## trigonal Cs2PtF6 (P-3m1, No. 164)
DFT-HSE06 results
calculated band gap: 4.96 eV

## LiH (P63/mmc), temperature: 600, bands: hse06, carriers: holes, doping: 20
AMSET (r²SCAN's bands fitted to HSE06's, with spin-orbit coupling) results
(S²σ)_max for hole doping (AMSET, T = 600 K): 47.1 μW/(cm K²)
ZT_max (p-type, T = 600 K, κ_ph assumed): 1.28

## AgCuTeBr6 (R3)
r²SCAN+D4 results
lightest principal electron mass: 2.43 m0
largest principal value of the conduction-band effective mass tensor: 3.69 m0
m*_DOS,e: 10.13 m0
interband spacing to the next-higher band at the electron band edge: 0.29 eV
minimum CB to CB+1 separation ΔE_min around the CBM: 0.04 eV
lowest hole effective mass in any crystal direction: 2.10 m0

## LaAgH3 (Pm-3m)
DFT-r2SCAN results
atomic volume: 12.2 Å³ per atom

## rhombohedral CsCdIn6 (R-3m, No. 166)
r²SCAN, from the Fermi surface results
mean plasma frequency: 2.38 eV

## Ga2HTe2Cl (Cm)
rev-vdW-DF2 results
total magnetic moment per atom: 0.00 Bohr magnetons per atom

## tetragonal NaMg2Pd2Pt (P4/mmm, No. 123), wavelength: 633, thickness: 10
DFT-r2SCAN results
minimum ħω_p over polarizations: 4.59 eV
ratio of the two largest principal plasma energies (smaller/larger): 1
R at 633 nm: 63 %
−ε_1/ε_2 at 633 nm: 0.62
L* value: 83
redness (a*): 0.00

## Co3MnO4 (Cmmm)
r²SCAN+U results
mass density: 6.16 g/cm^3
E_compound − E_competing phases: 12 meV atom⁻¹